Simulation summary

compound & system & functional & remark & vacuum-aligned VBM (upper-side vacuum) [eV] & E$_{C}$ − E$_{vac}$,top [eV] \\
\hline
parallel-stacked bilayer WSe$_{2}$ in AbA BcB registry & anion sites in capitals, lowest plane first, at a biaxial strain of +2% & optB86b-vdW & not checked against measurements & -5.108 & -4.021 \\
parallel-stacked bilayer MoS$_{2}$ in AbA BcB registry & out-of-plane pressure of 0.5 GPa, stacking labeled bottom to top, anions in uppercase & optB86b-vdW & not checked against measurements & -5.666 & -4.423 \\